{"compound": "T-phase (P42/nmc) HfO2 (100) film with 8 layers of metal ions and vacuum on both sides", "system": "Miller indices referred to a 3.6 × 3.6 × 5.2 Å cell, under +3% biaxial strain, clean surfaces", "method": "r2SCAN+rVV10", "remark": "not checked against measurements", "σ11 for bulk material strained to match the film (axis 1 along the 5.31 Å in-plane cell edge, tension positive) [GPa]": 8.50, "σ22 for bulk material strained to match the film (axis 2 in-plane and perpendicular to the 5.31 Å cell edge, tension positive) [GPa]": 7.07, "in-plane shear stress along the 5.31 Å cell axis (absolute value, bulk reference at the same strain) [GPa]": 0.03}